First-principles data

| formula | space group | system | functional | result |
|---|---|---|---|---|
| NiMoF6 | R-3 | - | PBEsol | net moment 0.00 μB/atom |
| OTl2 | R-3m | - | r2SCAN+D3(BJ) | mean electron mass 0.18 m_e |
| AuS | C2/m | - | r2SCAN+D3(BJ) | shear modulus (Hill average) 12.81 GPa; Young's modulus (Hill average) 33.95 GPa; energy relative to the P21/c structure -29.72 meV/atom; Poisson's ratio (Hill average) 0.326 |
| C10H8N2 | P21/c | at 3 GPa | PBEsol+D3(BJ) | theoretical band gap 2.92 eV |
| Cd2Zn3S3Se2 | R3m | +1.6% uniaxial strain along [0001] | Stillinger-Weber (force field) | energy relative to the unstrained cell 2.095 meV/atom; uniaxial stress, positive in tension 1.807 GPa |
| Pd4Cu3Sn2 | C2/m | +2% biaxial strain in the (100) plane | HSE06 | density of states within about 0.2 eV of the Fermi level 0.224 states/eV per atom; mean in-plane stress, positive in tension 4.241 GPa |
| Pb5HgSe6 | C2/m | +1.5% biaxial strain in the (001) plane | PBEsol | theoretical band gap 0.00 eV |
| SSeSn2 | R3m | on the lattice of Ge2SSe | rVV10 | mean distance to the nearest neighbour 2.753 Å; mean distance from the Sn site to its 3 nearest neighbours 2.753 Å |